* LiZn$_2$ScS$_4$ in P3m1: derived from r2SCAN and from the RPA on formation and cohesion (on r2SCAN's orbitals) volumetric heat of formation (RPA, exothermic positive) 12.14 kJ/cm³